Compound & Case & Theory & Remark & Result \\
\hline
clean a-InGaZnO₄ slab & Cl atom (bonded to Mo, and to Zn of the surface) of intact adsorbed MoO2Cl2, θ = 0.86 nm⁻² & HSE06 ΔSCF on r2SCAN+rVV10 geometries & not checked against measurements; one small patch, and a learned potential made the glass; partly dissociated, with a bond stretched by over 18%; at best metastable, as a reacted form is lower & Cl 2p3/2 BE shift (reference: Cl attached to Mo in MoO₂Cl₂ vapor) -1.12 eV \\
bare rutile-phase SnO₂ (110) substrate & Cl atom (bonded to Sn of the surface) of the adsorbed product of the step HfCl4 → HfCl3* + Cl*, θ = 0.78 nm⁻² & HSE06 ΔSCF on r2SCAN+rVV10 geometries & not checked against measurements; the product may have lower forms & Cl 2p3/2 BE shift (reference: Cl attached to Hf in HfCl₄ vapor) -1.87 eV \\
CoSi₂(111) without adsorbates, its outer trilayer consisting of one Co plane between two Si planes & Cl atom (bonded to Si of the surface; one of 2 alike) of reacted WCl5 (split into Cl2W (on Co and Si), 2 × Cl (on Si) and Cl (on Co and Si)), θ = 0.91 nm⁻² & PBEsol ΔSCF on r2SCAN+rVV10 geometries & not checked against measurements; other products may be lower & Cl 2p3/2 binding energy shift relative to Cl bonded to H in gas-phase HCl (work function of the adsorbate-free surface added) -3.92 eV \\
bare Mo(110) & Cl atom (bonded to 3 Mo of the surface; one of 2 alike) of reacted AlCl3 (split into AlCl (on Mo) and 2 × Cl (on Mo)), coverage 0.89 per nm² & r2SCAN ΔSCF on r2SCAN+rVV10 geometries & not checked against measurements; other products may be lower & Cl 2p3/2 binding energy shift relative to Cl bonded to Al in gas-phase AlCl₃ (work function of the adsorbate-free surface added) -2.38 eV; initial-state part of BE(Cl 2p3/2) + Φ(adsorbate-free surface) − BE(2p3/2 of Al-bonded Cl in AlCl₃ gas) 1.03 eV; final-state contribution to the Cl 2p3/2 core-level shift relative to Cl bonded to Al in gas-phase AlCl₃, with the work function of the adsorbate-free surface added -3.41 eV \\